Computed values

r²SCAN ΔSCF on r²SCAN+rVV10 geometries predicts that a C atom (in C2H5Ga; bonded to 3 H and C) of reacted GaEt3 (split into C2H5Ga (on Pt) and 2 × C2H5 (on Pt)) on Pt(111) (clean surface) (0.94 nm⁻² coverage) (remark: not checked against measurements; other products may be lower; a charge-transfer final state, so the main line may lie higher) has a ΔBE (C 1s, adsorbate-free surface WF added) vs. C bonded to 3 H and C in TEGa gas of -0.05 eV and a final-state (screening) part of the C 1s shift (relative to C bonded to 3 H and C in gaseous GaEt3, after adding the adsorbate-free surface's work function) of -1.64 eV.

LAK on r²SCAN geometries gives an O atom (bonded to 1 In and 2 Ga at 1.82 to 2.14 Å) (the lower in coupling of 2 such) in amorphous indium gallium oxide with an atomic In:Ga ratio of 1:5 (defect-free quenched configuration #6) (remark: such values missed their lab check; a learned potential made the glass) an electric quadrupole coupling constant C_Q of the O-17 nucleus of 4.94 MHz.

r2SCAN meta-GGA predicts that an O atom (bonded to 2 In and 1 Ga; 2.99 Å from the defect) at interstitial H (charge -1; as a hydroxyl; nearest metals In at 2.4 Å, In at 2.5 Å, In at 2.7 Å, In at 2.9 Å and Ga at 3.2 Å) in amorphous In-Ga-Zn oxide (In:Ga:Zn = 10:1:1) (remark: such values missed their lab check; a learned potential made the glass; it may ionize in a larger cell; metals trap two of the electrons, and in HSE06 such forms are almost never as stable as charge +1; includes a lasting rearrangement of the glass) has an electric quadrupole coupling constant C_Q of the O-17 nucleus of 4.92 MHz and a η_Q of 0.87.

HSE06 on r²SCAN geometries predicts that an In atom (neighbours O at 2.08, 2.10, 2.11 and 2.16 Å; H at 1.83 Å; nearest metal Zn at 2.85 Å; 1.83 Å from the defect) at interstitial H (charge -1; as H on metal; nearest metals In at 1.8 Å, Zn at 1.9 Å, Zn at 2.1 Å, In at 2.9 Å and In at 2.9 Å) in amorphous indium zinc oxide with an atomic In:Zn ratio of 1:2 (remark: such values missed their lab check, which had only other elements; a learned potential made the glass; usually not the lowest form at this charge) has a C_Q(¹¹⁵In) of 251 MHz and a η_Q of 0.29.

RPBE predicts that a 5-atom Pd cluster on θ-TaN(0001), with a full layer of NH in the places of the next N (lowest form found, unreacted with the surface) (remark: the same calculation in r2SCAN+rVV10 missed its lab check; a lower flat form between the capping groups may have been missed; a cluster changed between flat and heaped in this method; an idealized termination) has a cluster binding energy per atom vs. separated adatoms on the surface (positive = bound) of 1.21 eV, a single-atom removal energy, referenced to an isolated adatom on the surface of 1.27 eV and an E_b = (E_slab + n E_atom − E_cluster/slab)/n of 1.55 eV.

rev-vdW-DF2 gives an ordered monolayer of the alcohol C12H26O (R-OH → RO* + ½ H2, R = dodecyl) on bare TiN(100) (3.74 molecules per nm², 1 per cell) (remark: this kind of calculation missed its lab check; such changes were mostly too negative) a work function shift ΔΦ on coating of -0.01 eV.

r²SCAN on r²SCAN+rVV10 geometries predicts that a Cl atom (bonded to W; Cl-W 2.36 Å) of intact adsorbed WCl5 on clean Si-Co-Si trilayer-terminated CoSi2(111) (0.91 nm⁻² coverage) (remark: may be in another magnetic state; at best metastable, as a reacted form is lower) has a ground-state Bader charge of Cl of -0.53 e.

PBEsol on r²SCAN+rVV10 geometries gives a ferroelectric Pca2_1 Hf0.5Zr0.5O2(001) film sandwiched between N-terminated TiN(111) electrodes under short-circuit conditions (t = 8 cation planes, cation-ordered alloy, rock-salt TiN strained to lattice-match the film, sharp single-domain model, P measured from the cubic fluorite phase, 1/2 O vacancies per outermost cation at the top interface, P directed away from the top interface) (remark: not checked against measurements; an electrode reconstructed in the reference capacitor; includes any change in the interface's reconstruction) a relative formation energy ΔE_f (stoichiometric interface as zero, O2 reservoir at 0 K, uncorrected) of 1.60 eV per O removed.

r2SCAN meta-GGA gives an SnS-type monolayer of SnSiSeTe (Si and Te above, Sn and Se below) (relaxed from a polar start) (remark: not checked against measurements; the polarization's branch is taken from another method; another form is lower than the polar one) a 2D polarization (in-plane) of 427 pC/m and a metal-ion effective charge averaged over its polar off-centering of 5.4 e.

DD-r²SCAN gives a Se_C center in C in Fd-3m (overall spin moment 0 μB when the defect charge is +2, 1 μB when it is +1) a (2+/1+) CTL above the VBM of 3.02 eV and a (2+/1+) CTL below the CBM of 2.56 eV.

r2SCAN meta-GGA gives an O atom (bonded to 4 In; 3.60 Å from the defect) at an O vacancy with one H 2.7 Å away (charge -1; as H on metal; the missing O was bonded to 4 In; the metals nearest to the vacant site are In at 1.9 Å, In at 2.3 Å, In at 2.6 Å, In at 2.7 Å and In at 2.8 Å) in amorphous 3:1:1 indium-gallium-zinc oxide (remark: not checked against measurements; a learned potential made the glass; it may ionize in a larger cell; metals trap two of the electrons, and in HSE06 such forms are almost never as stable as charge +1; without the cell's charged background, about 0.2 eV higher per unit of positive charge; with the core hole its sign may differ) an O 1s binding energy shift without final-state effects, relative to the O average in the defect-free film of 0.17 eV and an initial-state contribution to the O 1s binding energy shift, referenced to the same atom with no defect present of -0.11 eV.

HSE06 ΔSCF on r²SCAN+rVV10 geometries gives a C atom (in C5H9N2, which has no bond to the surface; bonded to 3 H and N; C-N 1.45 Å) of reacted 1,3-dimethylimidazol-2-ylidene (turned into C5H9N2 (with H from the slab, with no bond to the surface)) on a-SiO2 carrying 2.1 trimethylsilyloxy groups and 2.1 OH per square nanometre (0.69 nm⁻² coverage) (remark: its lab check passed, but had no case like this; one small patch, and a learned potential made the glass; the surface is metastable, as it has a lower form; other products may be lower) a C 1s core-level binding energy (CLBE, from the surface's pre-adsorption vacuum level, aligned to one measured peak) of 292.39 eV.

binary-encounter-Bethe (BEB) theory on G0W0 levels//ωB97X-D3(BJ) gives gaseous TeCl (name: tellurium monochloride) (remark: not checked against measurements) an electron-impact total ionization cross section (TICS) at 70 eV of 8.93 Å², an electron-impact total ionization cross section (TICS) at 100 eV of 8.20 Å², an electron-impact total ionization cross section (TICS) at 200 eV of 5.99 Å², an electron-impact total ionization cross section (TICS) at 500 eV of 3.29 Å² and an electron-impact total ionization cross section (TICS) at 1000 eV of 1.94 Å².

HSE06 on r²SCAN geometries predicts that an O atom (bonded to 2 Ga and 2 Zn; 3.81 Å from the defect) at an O vacancy with one H 2.6 Å away (charge -1; as H on metal; the missing O was bonded to 3 Ga; the metals nearest to the vacant site are Ga at 1.4 Å, Ga at 1.6 Å, Ga at 2.2 Å, Ga at 3.4 Å and Zn at 3.4 Å) in amorphous gallium zinc oxide with an atomic Ga:Zn ratio of 2:1 (remark: such values missed their lab check; a learned potential made the glass; metals trap two of the electrons) has an electric quadrupole coupling constant C_Q of the O-17 nucleus of 3.87 MHz.

LAK on r²SCAN geometries predicts that an O atom (bonded to 4 Zn at 1.94 to 2.00 Å) (the 3rd highest in coupling of 3 such) in amorphous indium zinc oxide with an atomic In:Zn ratio of 1:5 (defect-free quenched configuration #3) (remark: such values missed their lab check; a learned potential made the glass) has an electric quadrupole coupling constant C_Q of the O-17 nucleus of 1.37 MHz.

r2SCAN meta-GGA gives cubic SiC (3C, F-43m) doped with 7.6×10²⁰ cm⁻³ O (1.56% of the Si sites) (host at its undoped r2SCAN lattice constants, regularly spaced neutral dopants with local mm2 symmetry, without spin-orbit effects) (remark: not checked against measurements) a shift of the lowest majority-spin component of the split CBM relative to the undoped CBM of 0.073 eV, a spectral weight of the lowest-energy component of the split conduction band edge E_c for majority-spin electrons of 65 %, a doping-induced conduction band edge shift ΔE_c for the second split level from the bottom (majority spin) of 0.154 eV and a SW of the second-lowest conduction-band-edge sublevel, majority spin of 30 %.